CH3CH2CH3 adsorbed on Rh(100) by rev-vdW-DF2 → adsorbate C–C bond length 1.52 Å